Ca2RuIrSn4 [Pm] by HSE06 -> computed band gap 0.00 eV
BaCaLaN2 [P2/m] by r2SCAN+rVV10 (remark: doubtful: it includes the strain energy of another functional's geometry) -> excess enthalpy over a mechanical mixture of R-3m Ca2LaN2 and R-3m Ba2LaN2 10.28 meV/atom
RuIrCu3Al5 [Cm] by MACE-MPA-0 (machine-learned potential) -> formation energy from the elements -0.43 eV per atom
Nb8CN3 [P-3m1] by r2SCAN -> electronic density of states near the Fermi level (within about 0.4 eV) 0.415 states/eV per atom